Simulation summary

* V3Co20B6 (space group Fm-3m): r2SCAN largest atomic moment 1.48 μB, magnetisation 0.90 T, size of the spin polarisation at Fermi level 50 %
* BaAl2O4 (barium aluminate) (space group P6_322): r2SCAN density 4.07 g/cm³, energy above competing phases -21 meV/atom, cohesive energy 6.26 eV/atom [measured: BaAl2O4 (P63): density = 3.99 g/cm³]
* ScHf5N6 (space group C2/m): r2SCAN shear modulus 173.1 GPa, Young's modulus 428 GPa
* Sr2AlNbO6 (strontium aluminum niobate) (space group Fm-3m), (311) slab: r2SCAN ionization potential 5.16 eV